Simulation summary

crystal & symmetry & theory & result \\
\hline
Be2Sn2PAs3 & C2 & PBEsol & Hill shear modulus 44.76 GPa; VRH Young's modulus 110.6 GPa; VRH Poisson's ratio 0.235 \\
TaTi3V6W2 intermetallic & No. 160 & PET-OMAD-S (machine-learned potential) & Hill shear modulus 37.43 GPa; VRH Young's modulus 104.4 GPa; Γ-point frequency of the computational cell's topmost phonon branch 381.9 1/cm; mixing energy relative to Ta2V3W and Ti2V3W in the R-3m structure 1.487 meV/atom; VRH Poisson's ratio 0.394; speed of sound (longitudinal, polycrystalline) 4.828 km/s \\
TiFe2Co5 intermetallic & No. 139 & PET-OMat-S (machine-learned potential) & Hill shear modulus 63.41 GPa; VRH Young's modulus 168.5 GPa; elastic stiffness constant C11 251.7 GPa; elastic stiffness constant C12 70.90 GPa; elastic stiffness constant C13 159.0 GPa; elastic stiffness constant C33 221.9 GPa \\
Mg4IrPdIn2 intermetallic & No. 187 & MACE-MPA-0 (machine-learned potential) & Hill shear modulus 25.56 GPa; VRH Young's modulus 68.52 GPa; elastic stiffness constant C11 120.0 GPa; elastic stiffness constant C12 85.41 GPa; elastic stiffness constant C13 28.49 GPa; elastic stiffness constant C33 126.7 GPa \\